First-principles data

DFT (LDA) gives InGaTe3 in P63/mmc, No. 194 a calculated bandgap energy of 0.00 eV.